DFT results

At the WC level, GeSi3O8 [#150] (P321 atomic arrangement with 12% mixed pairs) (remark: doubtful: it includes the strain energy of another functional's geometry) shows an E_f of -2.35 eV atom⁻¹.

According to r2SCAN, TaNb2P3 [#187] has an elastic tensor component C44 of 191.0 GPa.

At the PBEsol level, In3PAsSb [Cm] (+1.5% uniaxial strain along [100]) shows an elastic strain energy of 1.470 meV atom⁻¹ and a uniaxial stress σ (positive in tension) of 1.245 GPa.

At the PBEsol level, Au2GaBC2 [P-6m2] shows a ρ of 10.85 g cm⁻³, an average nearest-neighbor distance of 2.118 Å, an a of 3.054 Å, a lattice constant c of 9.444 Å and an average of the 12 shortest interatomic distances from the Au site of 2.941 Å.

According to r2SCAN, Na4H3F [#123] (+2.25% [110]/[001] shear strain) has an elastic strain energy of 0.477 meV atom⁻¹ and a σ_shear of 0.547 GPa.

At the RPBE level, anatase (titanium(IV) oxide) (-3% isotropic strain within the (110) plane) shows a computed electronic band gap of 1.98 eV. In the lab, unstrained TiO2 (anatase, I41/amd) shows a band gap of 3.2 eV (bulk).

According to PET-MAD-S 1.6 (machine-learned potential), Cu2C [#58] (remark: doubtful: it relaxed to a cell whose proportions differ from the given one's by over 8%) has a min. optical phonon freq. at Γ (imag. as negative) of 61.50 1/cm.

At the PET-MAD-S 1.6 (machine-learned potential) level, NbTiO4 [#31] (remark: without LO-TO splitting) shows a highest-frequency Γ mode without LO–TO splitting of 684 1/cm.

At the r2SCAN level, Ba2OBr2 [#72] shows a volume per atom of 31.8 Å³ per atom.

According to TPSS, PbFe2TiO6 [R3] (on the lattice of BaFe2TiO6) has a maximum atom-resolved spin moment of 3.776 μ_B.

At the r2SCAN level, beta-Ge3N4 [P63/m] (remark: doubtful) shows a hole effective mass (harmonic mean over directions) of 6.401 m_e.

According to PBE, HfVPtSe6 [#156] (+2% isotropic strain within the (11-20) plane) has a magnetization M of 0.14 Bohr magnetons per atom.

At the r2SCAN level, CoNi3SiGe3 [#6] shows a density of states within about 0.2 eV of the Fermi energy of 0.289 states/eV per atom.

According to SevenNet-l3i5 (machine-learned potential), SnSi7C8 [#156] (uniaxial strain ε = +3% along [11-20]) has a volume per atom of 11.4 Å³ per atom.

According to PBE, copper cobalt tin sulphide [#42] (uniaxial strain ε = +3% along [001]) has a computed electronic band gap of 0.00 eV.

According to PET-OMAD-S (machine-learned potential), cubic LaAlO3 [Pm-3m] (+3% uniaxial strain along [110], other dimensions held) has an elastic strain energy of 10.90 meV atom⁻¹ and a uniaxial stress σ (positive in tension) of 9.908 GPa.